Simulation summary

| compound | theory | remark | result |
|---|---|---|---|
| cubic HfRu(100)/rock-salt LiH(100) Schottky contact | r²SCAN+rVV10 with HSE06 band edges | this method failed a lab check: a barrier's change between two metals on one substrate | electron barrier 0.673 eV; hole barrier 3.29 eV |
| monoclinic TiO(001)/rhombohedral Ba2PCl(0001) Schottky contact | r²SCAN+rVV10 with HSE06 band edges | this method failed a lab check: a barrier's change between two metals on one substrate | electron barrier 0.452 eV; hole barrier 1.36 eV |
| Fm-3m LaS(100) on F-43m ZnS(100), fit 2 | r²SCAN+rVV10 with HSE06 band edges | this method failed a lab check: a barrier's change between two metals on one substrate | electron barrier 0.747 eV; hole barrier 2.66 eV |
| hexagonal Cr2AlC(0001)/trigonal MgBr2(0001) Schottky contact | r²SCAN+rVV10 with HSE06 band edges | this method failed a lab check: a barrier's change between two metals on one substrate | electron barrier 0.498 eV; hole barrier 4.96 eV |
| Im-3m W(110) on P-3m1 Pr2O2S(0001) | r²SCAN+rVV10 with HSE06 band edges | this method failed a lab check: a barrier's change between two metals on one substrate; 4f levels left out | electron barrier 0.909 eV; hole barrier 2.97 eV |
| Ta(110) coating on orthorhombic perovskite-type CaZrO3(001) | r²SCAN+rVV10 with HSE06 band edges | - | electron barrier 1.45 eV |
| orthorhombic Co2Si(001)/cubic CaSe(100) Schottky contact | r²SCAN+rVV10 with HSE06 band edges | this method failed a lab check: a barrier's change between two metals on one substrate | electron barrier 0.849 eV; hole barrier 2.00 eV |
| cubic Nb3Pt(100)/cubic CaO(100) Schottky contact | r²SCAN+rVV10 with HSE06 band edges | this method failed a lab check: a barrier's change between two metals on one substrate | electron barrier 1.47 eV; hole barrier 3.84 eV |
| P63/mmc Ti2GaC(0001) on Pmc21 AlGaN2(010) [wurtzite (10-10)] | r²SCAN+rVV10 with HSE06 band edges | this method failed a lab check: a barrier's change between two metals on one substrate | electron barrier 1.60 eV; hole barrier 2.79 eV |
| hexagonal WN(10-10)/cubic CaTe(100) Schottky contact | r²SCAN+rVV10 with HSE06 band edges | this method failed a lab check: a barrier's change between two metals on one substrate | electron barrier 1.70 eV; hole barrier 0.326 eV |
| Mo/BAs(110) interface | r²SCAN with HSE06 band edges | this method failed a lab check: a barrier's change between two contacts on one III–V crystal; this method failed a lab check: a barrier's change between two nitrides or other such compounds on Si or Ge | electron barrier 1.37 eV; hole barrier 0.395 eV |
| bcc Mo(100)/rhombohedral Y6WO12(01-12) Schottky contact | r²SCAN+rVV10 with HSE06 band edges | this method failed a lab check: a barrier's change between two metals on one substrate | electron barrier 0.631 eV; hole barrier 3.79 eV |
| tetragonal CoGa3(111)/trigonal CaI2(0001) Schottky contact | r²SCAN+rVV10 with HSE06 band edges | this method failed a lab check: a barrier's change between two metals on one substrate | electron barrier 1.24 eV; hole barrier 3.04 eV |
| fcc Pd(100)/cubic BaZrO3(100) Schottky contact | r²SCAN+rVV10 with HSE06 band edges | this method failed a lab check: a barrier's change between two metals on one substrate | electron barrier 2.21 eV; hole barrier 2.47 eV |
| MAX-phase Ti2AlN(0001)/rock-salt MgO(100) Schottky contact | r²SCAN+rVV10 with HSE06 band edges | this method failed a lab check: a barrier's change between two metals on one substrate | electron barrier 2.52 eV; hole barrier 4.17 eV |
| monolayer GaSe on Au(111) | r²SCAN+rVV10 with HSE06 band edges | this method failed a lab check: a barrier's change between two contacts, against spectra | electron barrier 1.08 eV; hole barrier 1.91 eV |
| bcc Nb(100)/cubic SrS(100) Schottky contact | r²SCAN+rVV10 with HSE06 band edges | this method failed a lab check: a barrier's change between two metals on one substrate | electron barrier 0.302 eV; hole barrier 3.11 eV |
| P6/mmm ScB2(0001) on P63mc AlN(0001)B, fit 2 | r²SCAN+rVV10 with HSE06 band edges | this method failed a lab check: a barrier's change between two metals on one substrate | electron barrier 1.25 eV; hole barrier 4.40 eV |
| Fm-3m TbAs(100) on P21/c Pb2O3(10-1) | r²SCAN+rVV10 with HSE06 band edges | this method failed a lab check: a barrier's change between two metals on one substrate; 4f levels left out | electron barrier 0.712 eV; hole barrier 1.28 eV |
| TiS2/1L-GaS contact | r²SCAN+rVV10 with HSE06 band edges | this method failed a lab check: a barrier's change between two contacts, against spectra | electron barrier 2.28 eV; hole barrier 0.999 eV |
| P-6m2 WC(10-10) on Fd-3m C(100) | r²SCAN+rVV10 with HSE06 band edges | this method failed a lab check: a barrier's change between two metals on one substrate | electron barrier 3.75 eV; hole barrier 1.55 eV |
| cubic NdSe(100)/cubic GaAs(100) Schottky contact | r²SCAN+rVV10 with HSE06 band edges | this method failed a lab check: a barrier's change between two metals on one substrate; 4f levels left out | electron barrier 0.688 eV; hole barrier 0.617 eV |
| α-Pt2Si(101)/tetragonal ZrO2(001) Schottky contact | r²SCAN+rVV10 with HSE06 band edges | this method failed a lab check: a barrier's change between two metals on one substrate | electron barrier 1.15 eV; hole barrier 4.54 eV |
| rock-salt InTe(111)/cubic GaP(110) Schottky contact | r²SCAN+rVV10 with HSE06 band edges | this method failed a lab check: a barrier's change between two metals on one substrate | electron barrier 1.12 eV; hole barrier 1.09 eV |